According to DFT-HSE06, orthorhombic PbO (space group Pbcm) has a calculated electronic band gap of 3.20 eV. In the lab, PbO (Pbcm) shows a band gap of 2.8 eV (massicot (β), approximate value). According to DFT-HSE06, rhombohedral Pb3TiO6 (space group R3) has a calculated electronic band gap of 2.82 eV.